Computed values

At the DFT-PBEsol level, a (11-20) film of Ga₂Au₂ScY (thickness of about 9 Å, with substitution of the outermost Au by Ag) shows a work function of 4.23 eV. According to DFT-HSE06, SrAl2Te4 (space group I422) has a volume of 33.5 Å³ per atom. At the r2SCAN+rVV10 level, the (110) surface of ZrNiCuAl (space group F-43m) (8.6 Å film) shows a work function of 4.03 eV. According to r2SCAN+SOC, Mo substituting for Si in TaSi2 (space group P3112) (1 in 18) has a substitution energy of 2.22 eV. At the DFT (LDA) level, Pb substituting for Sb (3-fold site) in InSb2Se3 (space group P-3m1) (1 in 12) (remark: doubtful: it includes the strain energy of another functional's geometry) shows a substitution energy of 0.28 eV. At the DFT-r2SCAN level, substitutional sulfur on the arsenic site in hexagonal AuSrAs (space group P6₃/mmc, no. 194) (substitution level 1/8) shows a substitution energy of 0.17 eV. At the mTASK level, monoclinic AuAsTe (space group C2/m, no. 12) shows a density of states within about 0.2 eV of the Fermi level of 0.217 states/eV per atom. According to DFT-r2SCAN, the (101̄0) surface of hexagonal TaBaSe₃ (space group P6₃/mmc, no. 194) (12.3 Å slab) has a density of states within about 0.2 eV of the Fermi level of 0.282 states/eV per atom. At the DFT-HSE06 level, substitutional palladium on the molybdenum site in β-MoB₂ (with 25% palladium) shows a density of states within about 0.4 eV of the Fermi level of 0.154 states/eV per atom. According to r2SCAN+D3(BJ), a sheet of monoclinic Sn₃VS₃Se₅ (space group Pm, no. 6) (2 ML) has a density of states within about 0.2 eV of the Fermi level of 0.189 states/eV per atom, a spin polarisation near the Fermi level of 85.26 % and a largest spin moment on one atom of 1.291 μB. At the BEEF-vdW level, the (101) surface of Ni2AuIn2 (space group P4/mbm) (12.0 Å film) shows a work function of 4.54 eV. According to DFT-HSE06, substitutional selenium on the phosphorus site in monoclinic Zn₃PBrI₂ (space group Pm, no. 6) (substitution level 1/4) has a theoretical widest gap near the Fermi level of 2.454 eV and a theoretical gap between filled and empty levels of 0.000 eV. At the WC level, the (100) surface of Pd3Ag4 (space group Immm) (5.6 Å film) shows a work function of 4.52 eV. At the DFT-r2SCAN level, Pt2Al (space group Pnma) shows a lattice constant a of 5.413 Å, a lattice constant b of 4.074 Å and a lattice constant c of 7.941 Å. According to HISS, the (010) surface of SrCa5S6 (space group C2/m) (18.1 Å film) has an ionization potential of 5.39 eV. According to DFT (LDA), the (010) surface of orthorhombic HgAgSI (space group P2₁2₁2₁, no. 19) (7.6 Å slab) (remark: doubtful: it includes the strain energy of another functional's geometry) has a surface energy of 0.18 J/m².